{"formula": "tetragonal niobium(III) nitride (NbN)", "sg": "I4₁md, tetragonal", "case": "(110) facet, 13.4 Å thick film", "xc": "DFT-r2SCAN", "conduction band minimum below the vacuum level [eV]": 2.5}